First-principles data

When cubic zirconia is calculated with GW (G₀W₀@PBE), the theoretical bandgap energy is 4.8 eV. As measured, it has a band gap of 5.7 eV (cubic). We ran PET-OMAD-S (machine-learned potential) on the (10-10) surface of 2H-SiC (P63mc) (13.3 Å film, hydrogen-capped) and found that its surface formation energy with respect to the bulk and H₂ molecules is -0.029 J/m2. When a HfN₃Ti₂(10-10) slab (P-3m1) (5.4 Å film) is calculated with GGA-PBE, the average nearest-neighbor distance ⟨dNN⟩ is 1.959 Å, the slab thickness between the outermost nuclei is 4.179 Å and the separation of the closest pair of atoms is 1.920 Å. When LaNb₂O₈Y (P2) is calculated with GGA-PBEsol, the direction-averaged hole mass mh (harmonic mean) is 1.855 m0.